YScZn₂ in P4/mmm by DFT-r2SCAN → number of electrons in occupied 4d states per Y atom 2.7, centroid of the occupied Y 4d PDOS (EF = 0) -1.86 eV, number of electrons in occupied 3d states per Sc atom 2.0, centroid of the occupied Sc 3d PDOS (EF = 0) -1.47 eV, number of electrons in occupied 3d states per Zn atom 9.9, centroid of the occupied Zn 3d PDOS (EF = 0) -7.23 eV
WCrNi₁₄ in P4/mmm by DFT-r2SCAN → number of electrons in occupied 5d states per W atom 5.1, centroid of the occupied W 5d PDOS (EF = 0) -3.89 eV, number of electrons in occupied 3d states per Cr atom 5.0, centroid of the occupied Cr 3d PDOS (EF = 0) -2.54 eV, number of electrons in occupied 3d states per Ni atom 8.8, centroid of the occupied Ni 3d PDOS (EF = 0) -2.23 eV
MnCo₃As₄ in P2/m by DFT-r2SCAN → number of electrons in occupied 3d states per Mn atom 5.6, centroid of the occupied Mn 3d PDOS (EF = 0) -3.40 eV, number of electrons in occupied 3d states per Co atom 7.9, centroid of the occupied Co 3d PDOS (EF = 0) -2.15 eV, number of electrons in occupied 4s states per As atom 1.7, centroid of the occupied As 4s PDOS (EF = 0) -11.77 eV
Sr₄CaYCu₄Ga₂O₁₄ in C2 by DFT-r2SCAN → number of electrons in occupied 4d states per Y atom 1.2, centroid of the occupied Y 4d PDOS (EF = 0) -3.50 eV, number of electrons in occupied 3d states per Cu atom 9.2, centroid of the occupied Cu 3d PDOS (EF = 0) -2.65 eV, number of electrons in occupied 4s states per Ga atom 0.5, centroid of the occupied Ga 4s PDOS (EF = 0) -5.63 eV
Y₃Os₄Si₁₂ in Cmce by DFT-r2SCAN → number of electrons in occupied 4d states per Y atom 2.2, centroid of the occupied Y 4d PDOS (EF = 0) -3.89 eV, number of electrons in occupied 5d states per Os atom 7.3, centroid of the occupied Os 5d PDOS (EF = 0) -3.59 eV, number of electrons in occupied 3p states per Si atom 2.7, centroid of the occupied Si 3p PDOS (EF = 0) -4.87 eV
MgMn₄Cr₂O₁₂ in C2 by r²SCAN+U+rVV10 → number of electrons in occupied 3d states per Mn atom 4.8, mean energy of the filled manganese 3d states measured from the valence band edge -4.60 eV, number of electrons in occupied 3d states per Cr atom 4.1, mean energy of the filled chromium 3d states measured from the valence band edge -2.27 eV, number of electrons in occupied 2p states per O atom 4.9, mean energy of the filled oxygen 2p states measured from the valence band edge -3.69 eV
K₈SrPo₆ in I4̄2m by r²SCAN+rVV10 → number of electrons in occupied 3p states per K atom 6.0, centroid of the occupied K 3p PDOS (EF = 0) -13.89 eV, number of electrons in occupied 6p states per Po atom 5.1, centroid of the occupied Po 6p PDOS (EF = 0) -0.75 eV
CaY4Mg5 in P4/mmm by DFT-r2SCAN → number of electrons in occupied 4d states per Y atom 2.5, centroid of the occupied Y 4d PDOS (EF = 0) -1.05 eV